Formula & Symmetry & Functional & Remark & Magnetic moment per atom [μB/atom] \\
\hline
Pb7Zr8GeO24 & #1 & DFT (PBEsol) & - & 0.0 \\
barium gold germanide BaAu3Ge & #107 & r2SCAN meta-GGA & - & 0.0 \\
C15 LaRu2 & - & r2SCAN meta-GGA & the magnetic order is undecided & 0.0 \\
lanthanum hafnium oxide La2Hf2O7 & #36 & HSE06 hybrid DFT & - & 0.0 \\
nickel aluminum silicide Ni2AlSi & #4 & r2SCAN meta-GGA & - & 0.0 \\
potassium cobalt silicide KCo2Si2 & #139 & r2SCAN meta-GGA & - & 0.0 \\
intermetallic Li5Sr2Pd5 & #47 & r2SCAN meta-GGA & - & 0.0 \\
Mg15HgB144N16 & #160 & r2SCAN meta-GGA & - & 0.0 \\
alpha-CuV2O6 & - & r2SCAN+U+rVV10 & - & 0.0 \\
yttrium iron nickel boride Y2Fe5Ni3B2 & #183 & r2SCAN meta-GGA & - & 0.0 \\
AlTaO3 & C2/m & r2SCAN meta-GGA & - & 0.0 \\
intermetallic Zr6FeAl2 & #189 & r2SCAN meta-GGA & - & 0.0 \\
intermetallic Mn2Fe3Ga3 & #12 & r2SCAN meta-GGA & - & 0.3 \\
Al4GeO8 & #12 & r2SCAN meta-GGA & - & 0.0 \\
mercury indium telluride Hg2In2Te & #166 & optB86b-vdW & - & 0.0 \\
Ti3Se2S4 & #156 & r2SCAN+D4 & - & 0.0 \\
chalcopyrite ZnSnP2 & I-42d & HSE06 hybrid DFT & - & 0.0 \\
Sc2HfN3 & C2/m & r2SCAN meta-GGA & - & 0.0 \\
rocksalt BeTe & - & HSE06 hybrid DFT & - & 0.0 \\
Ni2Ir & I4/mmm & r2SCAN meta-GGA & - & 0.8 \\
rubidium molybdenum sulfide RbMo3S3 & #176 & r2SCAN meta-GGA & - & 0.0 \\
lithium copper fluoride Li2CuF4 & #7 & r2SCAN meta-GGA & - & 0.0 \\
Ho4OsGe & Pnma & r2SCAN+rVV10 & 4f moments left out & 0.0 \\
magnesium tin oxide Mg2SnO4 & #74 & r2SCAN+rVV10 & - & 0.0 \\